1. a-InGaZnO4 (low density, 5.53 g/cc), 12 O atoms (those within 4 Å of the defect) at an O vacancy holding one H (charge +1; as H on metal; the missing O was bonded to 1 Ga and 2 Zn; nearest metals Ga at 1.7 Å, Zn at 1.8 Å, Zn at 2.4 Å, Zn at 3.3 Å and Zn at 3.4 Å): r2SCAN (remark: not checked against measurements; a learned potential made the glass; without the cell's charged background, about 0.2 eV higher per unit of positive charge) average defect-induced change in the initial-state O 1s binding energy of the same atoms 0.11 eV